First-principles data

MoNiP2 (P6_3/mmc, no. 194), r2SCAN structure by DFT-HSE06 → resistivity–mean free path product for transport along a, constant-λ approximation 25.4 ×10⁻¹⁶ Ω m², product of bulk resistivity and electron mean free path for current along c, with constant mean free path 22.6 ×10⁻¹⁶ Ω m², ratio λ/⟨σ⟩ of mean free path to direction-averaged conductivity (constant λ) 24.4 ×10⁻¹⁶ Ω m²
Zr2Si (I4/mcm) by r2SCAN + spin-orbit coupling (remark: not checked against measurements) → resistivity–mean free path product for transport along a, constant-λ approximation 28.6 ×10⁻¹⁶ Ω m², product of bulk resistivity and electron mean free path for current along c, with constant mean free path 11.8 ×10⁻¹⁶ Ω m², directionally averaged resistivity–mean free path product, constant-λ approximation 19.4 ×10⁻¹⁶ Ω m²
PdIn (Pm-3m, no. 221) by RPBE (remark: not checked against measurements) → ρ₀ × λ, isotropic constant electron mean free path 9.15 ×10⁻¹⁶ Ω m²
maslovite (BiPtTe), r2SCAN structure by DFT-HSE06 (remark: without dispersion, so weakly bound layers or chains may lie too far apart) → ρ₀ × λ, isotropic constant electron mean free path 19.9 ×10⁻¹⁶ Ω m²
Mn5Si3-type Y5Si3, r2SCAN structure by DFT-HSE06 → resistivity–mean free path product for transport along a, constant-λ approximation 48.9 ×10⁻¹⁶ Ω m², product of bulk resistivity and electron mean free path for current along c, with constant mean free path 33.1 ×10⁻¹⁶ Ω m², ratio λ/⟨σ⟩ of mean free path to direction-averaged conductivity (constant λ) 42.2 ×10⁻¹⁶ Ω m²
Re3N (P-6m2, no. 187) by DFT-PBEsol (remark: not checked against measurements) → resistivity–mean free path product for transport along a, constant-λ approximation 10.3 ×10⁻¹⁶ Ω m², product of bulk resistivity and electron mean free path for current along c, with constant mean free path 6.10 ×10⁻¹⁶ Ω m², directionally averaged resistivity–mean free path product, constant-λ approximation 8.36 ×10⁻¹⁶ Ω m²
LiIr3 (Imm2, no. 44), r2SCAN structure, axes a < c < b by DFT-HSE06 → resistivity–mean free path product for transport along a, constant-λ approximation 5.58 ×10⁻¹⁶ Ω m², ρλ along the b axis at constant λ 11.4 ×10⁻¹⁶ Ω m², product of bulk resistivity and electron mean free path for current along c, with constant mean free path 8.95 ×10⁻¹⁶ Ω m², ratio λ/⟨σ⟩ of mean free path to direction-averaged conductivity (constant λ) 7.93 ×10⁻¹⁶ Ω m²
YB2C2 (P4/mbm, no. 127), r2SCAN structure by LAK → resistivity–mean free path product for transport along a, constant-λ approximation 15.2 ×10⁻¹⁶ Ω m², product of bulk resistivity and electron mean free path for current along c, with constant mean free path 14.3 ×10⁻¹⁶ Ω m², ratio λ/⟨σ⟩ of mean free path to direction-averaged conductivity (constant λ) 14.9 ×10⁻¹⁶ Ω m²